initially clean Si(100)-p(2×2) buckled-dimer surface with Cl at a coverage of 10.2 × 10¹⁴ cm⁻², one impact of a neutral 15 eV Ar atom, θ = 0°, impact point 0.1 Å from the uppermost Si atom, impact parameter 1.85 Å to an Cl at +1.0 Å and 0.10 Å to an Si at 0 Å relative to the top, Ts = 0 K, depth positive below the highest host atom, negative above | r²SCAN molecular dynamics (remark: one trajectory, not a mean) | projectile depth after 70.7 fs: -2.06 Å | projectile depth after 94.7 fs: -2.67 Å | projectile depth after 118.7 fs: -3.29 Å
clean (0001)-oriented ruthenium surface, one impact of a neutral 75 eV Ar atom, normally incident on a substrate at 0 K, aimed 0.1 Å off the center of the widest hollow among the outermost atoms, along a line 1.46 and 1.58 Å from two top-layer ruthenium atoms, depths from the outermost substrate atom, negative on the vacuum side | r²SCAN molecular dynamics (remark: one trajectory, not a mean) | projectile depth after 0.7 fs: -3.87 Å | projectile depth after 4.1 fs: -3.22 Å | projectile depth after 7.5 fs: -2.57 Å | projectile depth after 10.9 fs: -1.92 Å | projectile depth after 14.4 fs: -1.27 Å | projectile depth after 18.2 fs: -0.63 Å
rearranged configuration of F- and NH-bearing amorphous Si3N4, one impact of a neutral 50 eV Ar atom, off-normal angle 30°, line of incidence missing H at 1.0 Å below the top by 1.59 Å and N at 1.8 Å below the top by 1.66 Å, substrate at 0 K, z measured downward from the highest host atom, z < 0 above | r²SCAN molecular dynamics (remark: the slab is thin for this impact; one trajectory, not a mean; a learned potential made the glass) | projectile depth after 0.8 fs: -1.99 Å | projectile depth after 5 fs: -1.43 Å | projectile depth after 9.2 fs: -0.86 Å | projectile depth after 13.4 fs: -0.31 Å | projectile depth after 17.8 fs: 0.24 Å | projectile depth after 22.4 fs: 0.75 Å
Cl/Ge(100)-(2×1) (two Cl per dimer, one on each atom), one impact of a neutral 50 eV Ar atom, perpendicular incidence, impact site 0.1 Å from the centre of the largest hollow among the top atoms, path missing Ge (2.6 Å below the top) by 0.09 Å and Ge (4.0 Å below the top) by 1.91 Å, slab temperature 0 K, depth origin at the host's highest atom, increasing downward | r²SCAN molecular dynamics (remark: the slab is thin for this impact; one trajectory, not a mean) | projectile depth after 0.8 fs: -4.50 Å | projectile depth after 5 fs: -3.85 Å | projectile depth after 9.2 fs: -3.20 Å | projectile depth after 13.4 fs: -2.55 Å | projectile depth after 17.6 fs: -1.90 Å | projectile depth after 21.9 fs: -1.25 Å